Calculated properties

Sc3AgIn2 (P-3m1), Cd substituting for Ag, 1 in 6 by DFT (r2SCAN) → substitution energy E_sub -0.09 eV
Zr2Co2Au (P4/mbm), (100) surface, 3.4 Å film by hybrid DFT (HSE06) (remark: doubtful: it includes the strain energy of another functional's geometry) → surface formation energy 1.26 J m⁻²
Cu5AgSn2Sb2 (Pm, no. 6) by hybrid DFT (HSE06) → heat of formation 0.06 eV atom⁻¹
ordered Cd0.5Hg0.5Te (Pm, no. 6), In replacing Hg (In_Hg) (site 1 of 3), 1 in 6 by r2SCAN+SOC (remark: doubtful: it includes the strain energy of another functional's geometry) → substitution energy E_sub 0.09 eV